Simulation summary

Task: estimate the PBE result for a (11-20)-oriented ZnSiN2 surface (No. 166) (7.1 Å thick) (remark: doubtful: the cell's symmetry or starting geometry may have kept it from a lower structure).
Answer: VBM depth below vacuum 4.56 eV